{"formula": "SrLa₂InN", "sg": "P4/mmm", "xc": "MS-B86bl", "calculated Eg [eV]": 0.0}
{"formula": "HfCu₂Si₂", "sg": "I4/mmm", "xc": "DFT (PBEsol)", "elastic stiffness coefficient c33 [GPa]": 254.9, "elastic stiffness coefficient c44 [GPa]": 71.10, "isotropically averaged Drude plasma energy [eV]": 3.448, "unscreened plasma energy in the basal plane [eV]": 3.624, "c-axis Drude plasma frequency [eV]": 3.064, "ρ0λ averaged over transport directions [10⁻¹⁶ Ω m²]": 21.21}
{"formula": "TiSi₅Mo₂Ru₄", "sg": "I4/mmm", "xc": "DFT (r2SCAN)", "average volume per atom [Å³/atom]": 13}
{"formula": "Y₃NiAg₂", "sg": "P4/mmm", "xc": "DFT (PBEsol)", "calculated Eg [eV]": 0.0}
{"formula": "Heusler MnFe₂Si", "case": "+2.4% [110]/[001] shear strain", "xc": "MS2", "electronic density of states near the Fermi level (within about 0.2 eV) [states/eV per atom]": 0.817, "avg. Fermi velocity vF [10⁵ m/s]": 1.577, "spin polarisation near the Fermi level [%]": 99.92, "maximum local spin moment [Bohr magnetons]": 2.329}
{"formula": "FeAuF₆", "sg": "R3̄", "case": "-1.6% biaxial strain parallel to (101̄0)", "xc": "MACE-MPA-0 (machine-learned potential)", "ΔE vs. the undeformed cell [meV per atom]": -26.59, "average in-plane stress (tensile positive) [GPa]": 0.733}
{"formula": "LuTiSbO₆", "sg": "P312", "xc": "vdW-DF2", "elastic stiffness coefficient c33 [GPa]": 175.4, "elastic stiffness coefficient c44 [GPa]": 82.93, "VRH Poisson's ratio": 0.280, "polycrystalline longitudinal sound velocity [km/s]": 6.217, "transverse elastic wave velocity in the polycrystal [km/s]": 3.436, "ΘD (elastic) [K]": 484.4}
{"formula": "copper germanium sulfide", "sg": "Cmc2₁", "xc": "DFT (PBEsol)", "average volume per atom [Å³/atom]": 18}
{"formula": "FrCsAgGaF6", "sg": "F-43m", "xc": "hybrid DFT (HSE06)", "calculated Eg [eV]": 4.8}
{"formula": "Li2RaSnSe4", "sg": "I-42m", "xc": "DFT (PBEsol)", "average electronic part of the relative permittivity": 6.014, "direction-averaged n(0)": 2.452, "linear birefringence (e-ray index minus o-ray index)": -0.028}
{"formula": "NbSSe", "sg": "P3m1", "xc": "HISS", "calculated Eg [eV]": 0.0}
{"formula": "SrZn₂GaSi", "sg": "I4mm", "case": "ε_[100] = +0.8%, uniaxial", "xc": "DFT (r2SCAN)", "average volume per atom [Å³/atom]": 20}
{"formula": "BaSrAu₂Ga₂Sn₄", "sg": "Amm2", "xc": "DFT (PBEsol)", "calculated Eg [eV]": 0.0}
{"formula": "LiLaRhSb", "sg": "F-43m", "xc": "optB88-vdW", "VRH Poisson's ratio": 0.309, "polycrystalline longitudinal sound velocity [km/s]": 4.289, "transverse elastic wave velocity in the polycrystal [km/s]": 2.255, "ΘD (elastic) [K]": 274.0}
{"formula": "Ta₁₀NiPt", "sg": "C2/m", "xc": "MACE-MPA-0 (machine-learned potential)", "remark": "doubtful: the cell and its end members may not have kept one structure", "enthalpy of mixing ΔH_mix from the Cmmm end members Ta₅Pt and Ta₅Ni [meV per atom]": 2.594}
{"formula": "Cd₂PtAg", "sg": "Pmmm", "case": "same cell size and shape as Mg₂PtAg", "xc": "HISS", "electronic density of states near the Fermi level (within about 0.2 eV) [states/eV per atom]": 0.236, "avg. Fermi velocity vF [10⁵ m/s]": 12.09}